{"formula": "monoclinic Sr₆RhPd", "sg": "C2/m", "xc": "r2SCAN+rVV10", "imaginary dielectric function ε2 (interband only) at 3 eV": 4.7, "imaginary dielectric function ε2 (interband only) at 5 eV": 1.6}
{"formula": "tetragonal VNi₂Pd", "sg": "I4/mmm", "xc": "r2SCAN", "V-site Vzz [×10²¹ V/m²]": 0.67, "ηQ(V)": 0.48, "magnitude of CQ(V) [MHz]": 0.847, "max. NQR freq. (V) [MHz]": 0.177, "Ni-site Vzz [×10²¹ V/m²]": -0.19, "ηQ(Ni)": 0.92}